Simulation summary

With r²SCAN+rVV10//rev-vdW-DF2, we obtain for Ir(MeCp)(chd) adsorbed on Ir(111) precovered with 1.2 (MeCp) per nm² (1.61 nm² cell, chd: 1,3-cyclohexadiene) (remark: the same calculation in rev-vdW-DF2 missed its lab check on clean surfaces) a binding energy to the surface (negative if bound) of -1.09 eV.
Calculations on Br atom adsorbed on bare NiAl(110) (coverage 1.08 per nm²) with rev-vdW-DF2 (remark: the same calculation in r2SCAN+rVV10 missed its lab check) yield a ΔE_ads (negative means binding) of -2.97 eV and an adsorption energy referenced to half a gas-phase Br2 molecule of -1.73 eV.